Formula & Case & Method & Remark & Φ$_{coated}$ − Φ$_{uncoated}$ (step in E$_{vac}$ at zero band bending) [eV] \\
\hline
bare rutile SnO$_2$(110) & ordered monolayer of the sulfonic acid C10H5F17O3S (R-SO3H → RSO3* + H*, R = 1H,1H,2H,2H-perfluorodecyl, H* on a surface anion), molecular coverage 3.11 nm⁻², 2 per periodic cell & r2SCAN+rVV10 on rev-vdW-DF2 geometries & this kind of calculation missed its lab check; sensitive to the slab's thickness; such changes were mostly too negative & 0.07 \\
bare monoclinic ZrO2(001) & ordered monolayer of the sulfonic acid C18H38O3S (R-SO3H → RSO3* + H*, R = octadecyl, H* on a surface anion), 2.48 molecules per nm², 2 per cell & r2SCAN+rVV10 on rev-vdW-DF2 geometries & this kind of calculation missed its lab check; such changes were mostly too negative; the surface may rebuild to a lower form; includes a rearrangement of the surface & -1.00 \\